| compound | case | theory | remark | result |
|---|---|---|---|---|
| wurtzite AlN | defect pair of a Ca substitutional on Al and a N vacancy, total magnetization (μB): 1 for q = +1, 0 for q = 0 | r2SCAN meta-GGA | such values missed their lab check | lattice relaxation energy in charge state +1, starting from the relaxed structure of charge state 0 1.09 eV; Huang–Rhys factor S for relaxation in charge state +1 from the geometry of charge state 0 37; effective phonon energy ħΩ in charge state +1, along the +1/0 configuration coordinate 26 meV; lattice relaxation energy in charge state 0, starting from the relaxed structure of charge state +1 1.30 eV; Huang–Rhys factor S for relaxation in charge state 0 from the geometry of charge state +1 33; effective phonon energy ħΩ in charge state 0, along the +1/0 configuration coordinate 35 meV |
| 4H-CSi | defect pair of a S substitutional on C and a C vacancy, at the h site of C and the k site of C, spin moment 0 μB in charge state +2 and 1 μB in charge state +1 | HSE06 hybrid DFT | such values missed their lab check | lattice relaxation energy in charge state +2, starting from the relaxed structure of charge state +1 0.67 eV; Huang–Rhys factor S for relaxation in charge state +2 from the geometry of charge state +1 23; effective phonon energy ħΩ in charge state +2, along the +2/+1 configuration coordinate 26 meV; lattice relaxation energy in charge state +1, starting from the relaxed structure of charge state +2 0.77 eV; Huang–Rhys factor S for relaxation in charge state +1 from the geometry of charge state +2 22; effective phonon energy ħΩ in charge state +1, along the +2/+1 configuration coordinate 32 meV |